First-principles data

bare Cu(100), ordered monolayer of the thiol C18H38S (R-SH → RS* + ½ H2, R = octadecyl) by optB88-vdW on rev-vdW-DF2 geometries (remark: not checked against measurements; without the metal adatoms that real thiolates bind; a small difference, which magnifies errors) => differential reaction energy per molecule from 3.94 to 4.51 molecules/nm² (negative = favorable) -3.2 eV, differential reaction energy per molecule from 4.51 to 5.26 molecules/nm² (negative = favorable) -3.6 eV
OH-covered (0001) face of α-Al2O3 bearing 15.3 bridging OH groups per square nanometre, ordered monolayer of the aminosilane C22H49NSi (O-H* + R-SiMe2(NMe2) → O-SiMe2R* + HNMe2, R = octadecyl) by r²SCAN+rVV10 on rev-vdW-DF2 geometries (remark: not checked against measurements; a small difference, which magnifies errors) => differential reaction energy per molecule from 2.04 to 2.56 molecules/nm² (negative = favorable) -1.9 eV, differential reaction energy per molecule from 2.56 to 3.41 molecules/nm² (negative = favorable) 1.6 eV
clean W(110), ordered monolayer of the thiol C11H24OS (R-SH → RS* + ½ H2, R = 11-hydroxyundecyl) by BEEF-vdW on rev-vdW-DF2 geometries (remark: not checked against measurements; a small difference, which magnifies errors) => differential reaction energy per molecule from 3.54 to 4.04 molecules/nm² (negative = favorable) -1.7 eV, differential reaction energy per molecule from 4.04 to 4.72 molecules/nm² (negative = favorable) -3.2 eV